DFT results

tetragonal Ni4Cu3 (I4/mmm, tetragonal), (100) slab, 3.7 Å film
functional: hybrid DFT (HSE06)
calculated energy band gap: 0.00 eV